First-principles data

Compound	Space group	System	Theory	Remark	Work function [eV]
tetragonal Ba3Mg4La(110)	#123	slab thickness = 8.8 Å	PBEsol	-	2.7
orthorhombic Zr3CAs(110)	#63	slab thickness = 13.3 Å	PBEsol	-	3.4
HfPo	P63/mmc	(11-20) surface, 9.3 Å film	r2SCAN	-	3.6
BaRu2BP	I4mm	(100) surface, 4.0 Å film	PBEsol	-	4.4
tetragonal ScMo2Al4(101)	#139	slab thickness = 8.2 Å	SG4	-	4.5
Y2Ni3	Cmce	(110) surface, 8.8 Å film	MS1	-	3.3
tetragonal Ti5Rh4Pt(101)	#123	slab thickness = 5.7 Å	r2SCAN+SOC	-	4.1
Ru4Ir4Co	-	(100) film, about 8 Å thick, orientation given in the ordered crystal's axes, with rhodium in place of the outermost iridium	r2SCAN	doubtful	4.2
tetragonal MgHfBi(100)	#129	slab thickness = 4.3 Å	PBEsol	-	3.9
tetragonal Ca4Zn3In(100)	#139	slab thickness = 7.8 Å	LDA	-	2.6
HfPdCuSi2	I-4m2	(100) surface, 7.5 Å film	v2-sregTM	-	4.4
Zr2S3Se	-	P substituting for S (site 1 of 3) in a sheet, 1 in 18	r2SCAN+D3(BJ)-ATM	-	6.6